Computed values

1. WSi2C3(100) [I-4m2], 4.7 Å film: DFT (LDA) electron affinity 5.34 eV
2. Li3NbO4 [Pmn21], (010) surface, 11.2 Å film: HISS electron affinity 0.81 eV